compound	symmetry	system	theory	remark	result	lab value
ordered Ga0.5Al0.5Sb	P-4m2, No. 115	-	r2SCAN meta-GGA	-	elastic shear modulus 33 GPa; tensile modulus 83 GPa	-
Au2 Be3	Cmcm, No. 63	start: r²SCAN	G₀W₀@r2SCAN	-	excited-electron lifetime at 2 eV from one-shot GW 11.4 fs; inelastic mean free path of electrons at 2 eV from one-shot GW 8.7 nm; inelastic lifetime τ of 2 eV holes in the G0W0 approximation 10.2 fs; G0W0 hole inelastic mean free path at 2 eV 9.2 nm; inelastic mean free path of electrons at 5 eV from one-shot GW 2.8 nm	-
Cs1 Cu1 P1 Se2 Te1	P2_1/c, No. 14	temperature: 300, doping: 20	r2SCAN with spin-orbit coupling	-	conductivity effective mass at an electron concentration of 10²⁰ cm⁻³ and 300 K 1.08 m_e; maximum n-type power factor at room temperature (τ = 10 fs) 7.5 μW/(cm K²); peak thermoelectric power factor (PF) for electrons along the most favorable axis at room temperature with a constant relaxation time of 10 fs 12.0 μW/(cm K²); inertial (conductivity) effective mass at room temperature with 10²⁰ holes/cm³ 1.90 m_e; power factor S²σ at optimal hole doping at room temperature for a relaxation time of 10 fs 4.7 μW/(cm K²); best-axis power factor S²σ at optimal hole doping at room temperature for a relaxation time of 10 fs 6.5 μW/(cm K²)	-
Al1 Ir4 Mg3(211) surface	Im-3m, No. 229	-	DFT (PBEsol)	-	work function Φ 4.3 eV	-
Sc1 Tc4 Zr1(11-20) surface	P6_3mc, No. 186	-	r2SCAN meta-GGA	-	γ_surf 2.5 J/m^2	-
S3 Sn2 Th2 Y1	I4/mmm, No. 139	-	r2SCAN+rVV10	-	net magnetic moment μ 0.0 μB per atom	-
RbBC4N4	I41/a	-	HSE06 hybrid DFT	-	calculated bandgap 7.9 eV	-
Er5 Hg2 Te2(100) surface	Cmce, No. 64	-	r2SCAN+rVV10	-	γ_surf 0.7 J/m^2	-
Mo5 Re1 S6 Se2 Tb1	P1, No. 1	-	r2SCAN meta-GGA	4f moments left out	net magnetic moment μ 0.0 μB per atom	-
Ag4 Lu1 Pd4 Sc1	Amm2, No. 38	spin-orbit: if heavy	the Boltzmann equation for a metal (on r2SCAN's electron-phonon coupling, with PBEsol's spin-orbit correction)	-	resistivity due to phonon scattering at room temperature, calculated with the r2SCAN functional and any correction for spin-orbit interaction 7.53 μΩ cm; phonon-limited resistivity at room temperature along the most conductive direction (r2SCAN, with any spin-orbit correction) 5.00 μΩ cm; resistivity along the most resistive direction divided by that along the least resistive (r²SCAN, any spin-orbit correction included) 2.56; electron MFP at room temperature (r²SCAN, incl. SOC correction if any) 37.7 nm; r2SCAN Drude scattering time τ of electrons at room temperature, including any SOC correction 45.8 fs; 300 K resistivity of 8-nm-wide square nanowires from r2SCAN, corrected for spin-orbit interaction where applicable 16.8 μΩ cm	-
Ca3Mg6Ge2Si3	P63/m	(11-22) surface	r2SCAN meta-GGA	may be polar	γ_surf 0.9 J/m^2	-
Li3 Lu3 Pb2 Te8	R-3m, No. 166	-	r2SCAN+rVV10	-	V/N 30 Å3/atom	-
Ca1 Na1 O8 Re1 W1	I-4, No. 82	-	an optimally tuned hybrid (PBE-based)	-	tuned short-range Hartree–Fock exchange fraction 24.8 %; spatial spread of the Wannier orbital on which the hybrid functional is tuned 2.32 Å²	-
fluorite-type CuAl2	-	-	DFT (PBEsol)	-	mass per unit volume 4.16 g/cm³; energy relative to the most stable decomposition products -28 meV atom⁻¹; D(EF) 0.28 per eV per atom	CuAl2 (khatyrkite, I4/mcm): density = 4.42 g/cm³ (calculated from X-ray cell, natural crystal with minor Zn)
Cd5 Cs4 Cu2 S8	Pnc2, No. 30	-	r2SCAN meta-GGA	-	formation energy -1.0 eV atom⁻¹	-
Cd1 Cs2 Hg2 S1 Te3	C2/m, No. 12	-	HSE06 hybrid DFT	-	calculated bandgap 2.2 eV	-
C7 Cr9 N2(001) surface	Amm2, No. 38	no spin	r2SCAN meta-GGA	-	γ_surf 3.6 J/m^2	-
Al2 Mn1 O4	P4_122, No. 91	-	Boltzmann equation in r2SCAN+U	-	wave-like tunneling fraction of the lattice thermal conductivity at room temperature from the Boltzmann transport equation with r2SCAN+U 4.31 %; average phonon linewidth-to-frequency ratio at room temperature from the Boltzmann transport equation with r2SCAN+U 1.11 %	-
ordered InSe0.75S0.25	P6_3mc, No. 186	-	r2SCAN+rVV10	-	compression modulus 29 GPa	-
Nb3 Ti1	R-3m, No. 166	-	r2SCAN meta-GGA	-	elastic shear modulus 35 GPa; tensile modulus 99 GPa	Ti0.25Nb0.75 (alloy, Im-3m): Young's modulus = 104 GPa (298 K, dynamic impact)
Cd3 Cu1 Pd5	I4mm, No. 107	-	r2SCAN meta-GGA	-	compression modulus 141 GPa	-
RbPt2Cd3	P6/mmm	-	r2SCAN meta-GGA	-	calculated bandgap 0.0 eV	-
Cs2 N4 Re1 Sm1	Pc, No. 7	-	r2SCAN meta-GGA	-	high-frequency dielectric constant ε∞ (r2SCAN) 4.93	-
calcite-type FeBO3	R-3c	-	HSE06 hybrid DFT	-	calculated minimum direct band gap 3.67 eV; mass per unit volume 4.25 g/cm³; energy relative to the most stable decomposition products 2 meV atom⁻¹	density = 4.28 g/cm³ (trigonal, 298 K, X-ray density)